Calculated properties

compound  symmetry  system  theory  remark  average electron effective mass [m0]  expt.
GeSi11  P-4m2  +3.6% biaxial strain in the (001) plane, other dimensions held  DFT-PBE  -  0.28  -
Sr3Hf2SnO9  P4/mmm, No. 123  -  DFT (r2SCAN)  -  0.43  -
LaBiAl2O6  Fm-3m, No. 225  -  RPBE  -  0.26  -
CoAlO3  R-3  at 3 GPa  DFT-PBE  -  1.77  -
SnWO5  Pm, No. 6  (001)-plane biaxial strain: -1%  DFT-PBEsol  doubtful  0.53  -
SnC3O8  C2, No. 5  -  r2SCAN+rVV10  -  0.70  -
AlB5N6  Amm2, No. 38  at 2 gigapascals  rev-vdW-DF2  doubtful  0.87  -
ilmenite-type ZnTiO3  -  -  DFT (LDA)  doubtful  3.55  -
Pb2Sn2SeSTe2  Pm, No. 6  (001)-plane biaxial strain: +0.5%  DFT-PBE  doubtful: the gap is so narrow that the bands may be inverted  0.13  -
BaTiO3  Amm2, No. 38  +4.5% [100] uniaxial strain  GLLB-SC  -  1.31  BaTiO3 (P4mm): electron mass 6.5 m_e (n-type)
CdZn3Te4  P3m1  -  optB88-vdW  -  0.06  -
GaAl3O6  R3  +1% uniaxial strain along [0001]  PBE+D3(BJ)  -  0.38  -
Y2GeSiO7  Cm, No. 8  +2% [001] uniaxial strain  DFT-PBEsol  -  0.47  -
Li2ZnSnS4  I-4, No. 82  -  optB88-vdW  -  0.36  -
calcite CaCO3  -  (0001)-plane biaxial strain: +1.6%  r2SCAN+D4  -  1.72  -
Sc3Ga2AlN6  Cm, No. 8  (100)-plane biaxial strain: +1.6%  AM05  -  0.31  -
In2Ga6Se5S3  P3m1, No. 156  +1.6% [11-20] uniaxial strain  r2SCAN+D3(BJ)  -  0.16  -
W2SSe3  C2/m, No. 12  +4.5% [010]/[100] shear strain  rev-vdW-DF2  doubtful  0.50  -
TiSiO4  P6_3mc, No. 186  -  DFT (r2SCAN)  -  2.98  -
LaInS3  P3m1, No. 156  -  DFT-PBE  -  0.29  -
ZnAl2O4 spinel  Fd-3m, No. 227  (001)-plane biaxial strain: +2.4%, cell clamped out of plane  PBEsol+U  -  0.33  -
GeSiO4  C2, No. 5  -  DFT-PBE  -  0.59  -
Bi2FeGaO6  R3  -  DFT-PBE  -  4.63  -
AlN  P6_3/mmc, No. 194  -  DFT (LDA)  -  0.29  -